## SrSi2O5 (Cmce)
r2SCAN, averaged at 300 K, over all directions results
mean hole effective mass mh*: 2.12 m_e

## rutile stannic oxide
r2SCAN, averaged at 300 K, over all directions results
mean hole effective mass mh*: 1.59 m_e

## ordered Hf0.5Zr0.5S3 (No. 6)
r2SCAN+rVV10, averaged at 300 K results
mean hole effective mass mh*: 0.93 m_e

## Li2TeCl6 (No. 162)
r2SCAN+rVV10, averaged at 300 K results
mean hole effective mass mh*: 1.76 m_e

## ordered Sn0.25Si0.75O2 (No. 154)
r2SCAN, averaged at 300 K, over all directions results
mean hole effective mass mh*: 10.10 m_e

## SrBi2O6 (P-31m)
r2SCAN, without spin-orbit coupling, averaged at 300 K, over all directions results
mean hole effective mass mh*: 5.31 m_e

## Ga2GeSe (No. 122)
r2SCAN+rVV10, without spin-orbit coupling, averaged at 300 K, over all directions results
mean hole effective mass mh*: 0.50 m_e

## cadmium metaarsenate (CdAs2O6) (No. 162)
r2SCAN, averaged at 300 K, over all directions results
mean hole effective mass mh*: 2.09 m_e

## Cu3VSe2S2 (No. 35)
r2SCAN, without spin-orbit coupling, averaged at 300 K, over all directions results
mean hole effective mass mh*: 0.83 m_e

## ordered ZnSe0.5S0.5 (No. 115)
r2SCAN+rVV10, averaged at 300 K results
mean hole effective mass mh*: 0.65 m_e

## hafnium tin oxide HfSnO4 (No. 65)
r2SCAN+rVV10, averaged at 300 K results
mean hole effective mass mh*: 1.81 m_e

## Bi2Ge2S5 (No. 164)
r2SCAN+rVV10, averaged at 300 K results
mean hole effective mass mh*: 0.49 m_e

## SrAs2O6 (No. 162)
r2SCAN, averaged at 300 K, over all directions results
mean hole effective mass mh*: 6.54 m_e

## silver zinc indium selenide AgZnInSe3 (No. 8)
r2SCAN+rVV10, without spin-orbit coupling, averaged at 300 K, over all directions results
mean hole effective mass mh*: 0.66 m_e

## S-FAP (Sr5(PO4)3F) (No. 176)
r2SCAN, averaged at 300 K, over all directions results
mean hole effective mass mh*: 12.45 m_e

## indium tin telluride In2SnTe (No. 122)
r2SCAN+rVV10, averaged at 300 K results
mean hole effective mass mh*: 0.47 m_e